First-principles data

hexagonal boron nitride, substitutional carbon impurity at the boron site, at the measured lattice, charge 0, spin 1/2, about C3v symmetry, nucleus: B with 3 N at 1.44 to 1.45 Å, 3.54 Å from the atom with the most spin, mean of 3 alike / HSE06 hybrid DFT (remark: in a test radical the isotropic part was over 25% off the all-electron value) / A(¹¹B) principal value (smallest in magnitude) -0.44 MHz / principal ¹¹B hyperfine coupling constant with the second-largest absolute value -0.52 MHz / boron-11 HFC principal value (largest in magnitude) 1.07 MHz / core spin-polarisation contribution to the ¹¹B Fermi contact term -0.07 MHz